Calculated properties

N3 Nb1 Ti2 (P-1), neutral N monovacancy (site 3 of 4), 24-atom simulation cell by LDA → D(E) averaged from about 0.4 eV below to about 0.4 eV above EF 0.428 states/eV per atom
S3 Se4 Sn4 Te1 (P3m1) by r2SCAN → hole effective mass mh* harmonically averaged over directions 0.648 m_0
N3 Nb1 Ta3 Zr2 (Cm) by MACE-MPA-0 (machine-learned potential) → atomic volume 14.3 A^3/atom
6H-CdI2 (P-3m1), sheet, 4 layers by PET-MAD-S 1.6+D3(BJ) (machine-learned potential) → energy of cleavage 0.23 J/m2
Pd1 Si1 (P2_13), (001) surface plane, 9.8 Å thick by PBE → workfunction 4.59 eV
Ge6 Si1 Sn1 (P3m1) by LDA → D(E) averaged from about 0.4 eV below to about 0.4 eV above EF 0.081 states/eV per atom
CuAlTe2 (R-3m), (11-20) surface, 4.0 Å film by PBEsol → E_vac − E_VBM 5.24 eV
Al3 Co1 Ru2 (P-3m1) by PBEsol → ħω_p (directional average) 5.500 eV, in-plane Drude plasma frequency 5.579 eV, Drude plasma energy ħω_p along the c axis 5.339 eV, orientationally averaged ρλ figure of merit 8.603 10⁻¹⁶ Ω m², basal-plane ρλ 8.765 10⁻¹⁶ Ω m², ρ × λ parallel to the c axis 8.298 10⁻¹⁶ Ω m²
Fe1 Pd1 (R-3m), (11-20) surface plane, 5.3 Å thick by PBEsol → mean nearest-neighbour distance 2.486 Å, film thickness (nucleus to nucleus) 4.024 Å, separation of the closest pair of atoms 2.408 Å
As1 Ga3 In3 P5 (Cm) by PBE+D3(BJ) → effective mass of electrons 0.06 m_0
Al1 Ga1 In2 Se2 Te2 (Pm), 2D form, 1 monolayer by HSE06@PBE (remark: doubtful) → electron affinity (EA) 4.20 eV
CdO (Fm-3m), (001) surface, 9.4 Å film by PBEsol → workfunction 5.01 eV